First-principles data

| Compound | Space group | System | Theory | Remark | Result |
|---|---|---|---|---|---|
| AuPdSn8 | C222 | +2% biaxial strain in the (001) plane, other dimensions held | DFT (PBE) | - | calculated band-gap energy 0.00 eV |
| NbW5 | Cmmm | at 12 GPa | r2SCAN+SOC | - | electronic DOS in a window of about ±0.2 eV centered on the Fermi energy 0.374 states/eV per atom |
| CoNi2 | P-3m1 | +6.75% shear strain between [1-100] and [0001] | DFT (PBEsol) | - | magnetic moment per atom 0.98 Bohr magnetons per atom |
| As2OPb4 | I4/mmm | - | DFT (PBEsol) | - | lowest optical-branch frequency at the BZ center (negative for an imaginary mode) -113.8 cm-1 |
| Hf2S5SeZr | - | freestanding sheet | SCAN | - | calculated band-gap energy 1.32 eV |
| ordered Mg2Ge0.5Si0.5O4 | P3m1 | - | rigid-ion Morse (force field) | - | incompressibility 110 GPa |
| Ag2InGaO4 | C2/m | - | DFT-LDA | doubtful: it includes the strain energy of another functional's geometry | formation energy from the elements -1.40 eV per atom |
| ReSSe | - | freestanding sheet | r2SCAN meta-GGA | - | electronic DOS in a window of about ±0.2 eV centered on the Fermi energy 0.703 states/eV per atom |
| ordered In0.4Ga0.6N | C2 | -2% uniaxial strain along [010] | DFT (PBEsol) | - | cell volume per atom 12.8 A^3/atom |
| SnGeO4 | Pnc2 | - | DFT (PBE) | - | lowest optical-branch frequency at the BZ center (negative for an imaginary mode) 144.7 cm-1 |
| rock-salt SrTe | - | -1.6% biaxial strain in the (001) plane | DFT (PBE) | - | cell volume per atom 36.6 A^3/atom |
| Ga2InN3 | Cm | - | GLLB-SC | - | calculated smallest direct gap 1.329 eV |
| BSi2Ta | P3m1 | - | DFT (PBEsol) | without LO-TO splitting | maximum zone-center phonon frequency (no LO-TO splitting) 501 cm-1 |
| GeSi3 | R3m | -2% biaxial strain in the (0001) plane | DFT (PBE) | - | cell volume per atom 20.5 A^3/atom |
| ordered PtS0.5Se1.5 | C2/m | - | PBE+D3(BJ) | - | formation energy from the elements -0.39 eV per atom |
| Ge2HfN4 | Pm | +4.5% biaxial strain in the (010) plane | PET-OMAD-S (machine-learned potential) | - | elastic strain energy 51.43 meV/atom; mean in-plane stress σ∥ (positive = tensile) 12.88 GPa |